First-principles data

Mo4SeTe7 (P3m1), +1% uniaxial strain along [1-100], other dimensions held / HSE06@PBE / theoretical band gap: 0.9 eV